{"formula": "tetragonal Ti5MoFe4", "sg": "P4/mmm", "xc": "DFT (r2SCAN)", "mean interband ε2 from 800 to 2500 nm": 30}
{"formula": "orthorhombic Cu3Ag3Zn2", "sg": "Amm2", "xc": "DFT (r2SCAN)", "mean interband ε2 from 800 to 2500 nm": 23}
{"formula": "tetragonal Mn2FeRh", "sg": "I-4m2", "xc": "DFT (r2SCAN)", "mean interband ε2 from 800 to 2500 nm": 36}
{"formula": "rhombohedral CaZrP2", "sg": "R-3m", "xc": "DFT (r2SCAN)", "mean interband ε2 from 800 to 2500 nm": 10}
{"formula": "tetragonal Rh4AuAl5", "sg": "P4/mmm", "xc": "DFT (r2SCAN)", "mean interband ε2 from 800 to 2500 nm": 30}
{"formula": "orthorhombic MgRhPt3", "sg": "Cmcm", "xc": "DFT (r2SCAN)", "mean interband ε2 from 800 to 2500 nm": 63}
{"formula": "tetragonal MgZrCo2", "sg": "P4/mmm", "xc": "DFT (r2SCAN)", "mean interband ε2 from 800 to 2500 nm": 17}
{"formula": "Cu2MnCr3O8", "sg": "R-3m", "xc": "r²SCAN+U", "mean interband ε2 from 800 to 2500 nm": 3.7}
{"formula": "monoclinic Sc6AuAs2Se3", "sg": "C2/m", "xc": "DFT (r2SCAN)", "mean interband ε2 from 800 to 2500 nm": 23}
{"formula": "monoclinic Sr2ZnGa3", "sg": "Cm", "xc": "DFT (r2SCAN)", "mean interband ε2 from 800 to 2500 nm": 20}
{"formula": "tetragonal CaPd8Zn4", "sg": "I4/mmm", "xc": "DFT (r2SCAN)", "mean interband ε2 from 800 to 2500 nm": 33}
{"formula": "Ca2AuZn4Ge3", "sg": "P-4m2", "xc": "DFT (r2SCAN)", "mean interband ε2 from 800 to 2500 nm": 18}
{"formula": "Hf4PtGe", "sg": "P4/mcc", "xc": "DFT (r2SCAN)", "mean interband ε2 from 800 to 2500 nm": 40}
{"formula": "rhombohedral LaMgAg2Au4", "sg": "R-3m", "xc": "DFT (r2SCAN)", "mean interband ε2 from 800 to 2500 nm": 41}
{"formula": "rhombohedral ordered LaMg1.5Zn0.5", "sg": "R-3m", "xc": "DFT (r2SCAN)", "mean interband ε2 from 800 to 2500 nm": 52}
{"formula": "BaAgAu3", "sg": "Cmcm", "xc": "DFT (r2SCAN)", "mean interband ε2 from 800 to 2500 nm": 28}
{"formula": "tetragonal Nb2Ru5CuB2", "sg": "P4/mbm", "xc": "DFT (r2SCAN)", "mean interband ε2 from 800 to 2500 nm": 34}
{"formula": "tetragonal Mg4Bi", "sg": "I4/m", "xc": "DFT (r2SCAN)", "mean interband ε2 from 800 to 2500 nm": 59}
{"formula": "trigonal Y3RuIr2", "sg": "P-3m1", "xc": "DFT (r2SCAN)", "mean interband ε2 from 800 to 2500 nm": 36}
{"formula": "tetragonal NiPd2Cu", "sg": "P4/mmm", "xc": "DFT (r2SCAN)", "mean interband ε2 from 800 to 2500 nm": 42}
{"formula": "tetragonal La4Ag5Sb7", "sg": "I-42m", "xc": "r²SCAN+rVV10", "mean interband ε2 from 800 to 2500 nm": 15}
{"formula": "VRh5Zn4", "sg": "P4/mmm", "xc": "DFT (r2SCAN)", "mean interband ε2 from 800 to 2500 nm": 37}
{"formula": "SrIr4Si3", "sg": "P4/mmm", "xc": "DFT (r2SCAN)", "mean interband ε2 from 800 to 2500 nm": 30}
{"formula": "orthorhombic Th3Pt4Al4", "sg": "Immm", "xc": "DFT (r2SCAN)", "mean interband ε2 from 800 to 2500 nm": 36}